| Compound | System | Method | Remark | Result |
|---|---|---|---|---|
| bixbyite indium sesquioxide | Te_O, charge +1, spin 1/2, about C1 symmetry, nucleus: O with 4 In at 2.17 to 2.26 Å, 3.51 Å from the atom with the most spin | r2SCAN on HSE06 geometries | this charge is never the stable one; in a test radical the isotropic part was over 25% off the all-electron value | isotropic ¹⁷O HFCC -32.6 MHz; ¹⁷O dipolar hyperfine coupling T (A∥ = a_iso + 2T) -5.76 MHz |
| hydrolysis of Si(OH)F2–OSi(OH)3 (a cluster mimicking SiO2) at the Si–O bond promoted by NH3(aq) | 3 additional explicit water molecules, 1 M etchant, associative mechanism | PBE0-D3(BJ)/SMD//B3LYP-D4 | this method missed its lab check | ΔG of the reactant complex vs. separated reactants (25 °C) -24.6 kJ/mol; Gibbs energy of activation for TS1 measured from the separated reactants (Si-O formation and H transfer, 25 °C) 7.8 kJ/mol; ΔG of the adduct intermediate with respect to the separate reactants at 25 °C -31.3 kJ/mol; relative free energy of TS2 at 25 °C (Si-O cleavage, separated reactants taken as zero) 21.6 kJ/mol; Gibbs free energy change from the separated reactants to the product complex at 25 °C -13.0 kJ/mol |